Computed values

## FePtNi₂ (#65)
MACE-MPA-0 (machine-learned potential) results
remark: without LO-TO splitting
highest-frequency Γ mode without LO–TO splitting: 259 cm⁻¹

## ScYO₃ (#161), uniaxial strain ε = -1.5% along [0001]
PET-MAD-S 1.6 (machine-learned potential) results
strain energy: 1.414 meV/atom
uniaxial stress σ (positive in tension): -2.383 GPa